Crystal  Space group  Case  Method  Result
Mo<sub>6</sub>PtAl  P-4m2  uniaxial strain ε = -3% along [100]  EAM (force field)  energy relative to the unstrained structure 15.86 meV per atom; uniaxial stress (tension positive) -10.55 GPa
PdAuBi4Sb4  C222  -  DFT (LDA)  DOS near E<sub>F</sub> (about ±0.2 eV) 0.540 states/eV per atom